Computed values

Crystal, Symmetry, System, lab value, Functional, Remark, Surface energy [J m-2]
AgCrTe2 (silver chromium telluride), R3m, "(11-20) slab, 6.2 Å film", -, MACE-MPA-0 (machine-learned potential), -, 0.4
In3Ga2P3As2, R3m, "(11-20) surface, 4.1 Å film", -, MACE-MPA-0 (machine-learned potential), -, 0.5
PdAu2, Cmcm, "(001) surface, 6.2 Å film", -, PET-OMat-S (machine-learned potential), -, 1.1
hexagonal Li3P, P63/mmc, "(11-20) surface, 4.2 Å film", -, SevenNet-l3i5+D3(BJ) (machine-learned potential), -, 1.0
MnP-type nickel monosilicide, -, "(1 0 0) slab, 10.2 Å film", -, SevenNet-0 (machine-learned potential), -, 1.7
SrScSn2Si2 (strontium scandium tin silicide), Amm2, "(0 1 0) slab, 4.2 Å film", -, DFT-PBEsol, -, 0.7
fluorite-type Al2Cu, Fm-3m, "(1 1 0) slab, 6.1 Å film", -, SevenNet-l3i5 (machine-learned potential), -, 1.2
BaMn2As2, I4/mmm, "(101) surface, 11.2 Å film", -, DFT-PBE, not the ground state, 0.8
ordered Ga0.4Al0.6Sb, C2, "(1 0 0) slab, 9.7 Å film", -, PET-OMAD-S (machine-learned potential), -, 0.8
ScInN2, Pmmn, "(010) surface, 4.6 Å film", -, SevenNet-0 (machine-learned potential), -, 0.7
theta-Al2O3, C2/m, "(001) surface, 10.9 Å film", Al2O3 (phase not stated): mean surface energy = 0.905 J/m² (face), DFT-PBEsol, -, 1.7
In4NP3, R3m, "(11-20) surface, 4.1 Å film", -, DFT-r2SCAN, doubtful: it includes the strain energy of another functional's geometry, 0.5
V-Fe compound VFe, Pm-3m, "(1 1 0) slab, 12.2 Å film", -, DFT-PBE, doubtful, 2.4
NiAs-type SnCu, -, "(10-10) slab, 10.7 Å film", -, MACE-MPA-0 (machine-learned potential), -, 0.6
Ba2LaNbO6, C2/m, "(010) surface, 12.3 Å film", -, PW91, doubtful: it includes the strain energy of another functional's geometry, 0.9
rocksalt titanium nitride, Fm-3m, "(1 1 0) slab, 8.9 Å film", -, MEAM (force field), -, 3.3
t-hafnium oxide, -, "(1 0 0) slab, 7.2 Å film", -, DFT-r2SCAN, doubtful: it includes the strain energy of another functional's geometry, 1.3
W2MoSi6, Immm, "(001) surface, 19.4 Å film", -, DFT-PBE, -, 2.7
In4P2AsSb, Cm, "(010) surface, 8.6 Å film", -, DFT-PBEsol, -, 0.5
ordered NbAs0.5P0.5, Imm2, "(0 1 0) slab, 3.4 Å film", -, PET-OMat-S (machine-learned potential), -, 1.8
ordered InP0.5As0.5, I-42d, "(1 1 0) slab, 6.3 Å film", -, MACE-MPA-0 (machine-learned potential), -, 0.5
Si2CGe, R3m, "(11-20) slab, 8.4 Å film", -, DFT-PBEsol, -, 0.6
InGaZnO4 (IGZO), R3m, "(11-20) slab, 6.7 Å film", -, SevenNet-l3i5 (machine-learned potential), -, 0.9
BaAlSi, P-6m2, "(11-20) surface, 10.7 Å film", -, DFT-PBEsol, -, 0.9
ZrN (zirconium nitride), P63/mmc, "(10-10) slab, 8.2 Å film", -, WC, doubtful: it includes the strain energy of another functional's geometry, 1.7
ordered AgBr0.5I0.5, C2/m, "(1 0 0) slab, 12.8 Å film", -, PET-OMat-S (machine-learned potential), "doubtful: the cells may differ in a second way, such as a distortion that only some of them made, so their differences needn't come from the stated change", 0.0
Hf2N2Se, P-3m1, "(10-11) slab, 11.2 Å film", -, DFT-r2SCAN, -, 2.2
ordered PbS0.5Se0.5, R-3m, "(11-20) slab, 8.6 Å film", -, DFT (LDA), doubtful: it includes the strain energy of another functional's geometry, 0.5
cotunnite-type barium iodide, -, "(0 1 0) slab, 5.4 Å film", -, optB88-vdW, doubtful: it includes the strain energy of another functional's geometry, 0.2
SrSi2, P4332, "(001) surface, 8.1 Å film", -, WC, -, 1.0
Mo-Ni compound MoNi4, I4/m, "(1 1 0) slab, 4.1 Å film", -, MACE-MPA-0 (machine-learned potential), -, 2.6
Ti-Mo compound TiMo5, P2/m, "(1 0 0) slab, 10.9 Å film", -, DFT-PBEsol, -, 3.5